First-principles data

Task: estimate the hybrid DFT (HSE06) result for Ag on Pt's site in free-standing monolayer 1T-PtS2 (remark: a hybrid suits the metal reservoir poorly; a lower bound, as the guest's own compounds aren't counted; not checked against measurements).
Answer: formation energy of the neutral defect, Pt-rich, relative to face-centred cubic Ag 3.52 eV and formation energy of the neutral defect, S-rich, relative to face-centred cubic Ag 2.09 eV

Q: What does scalar-relativistic r2SCAN give for an isolated pair of neutral La and Ir atoms (lowest electronic state found, the interaction energy over the bare nuclei's repulsion) (remark: not checked against measurements)?
A: The Coulomb screening function at an internuclear distance of 0.9 Å is 0.00743 and the Coulomb screening function at an internuclear distance of 1 Å is 0.00504.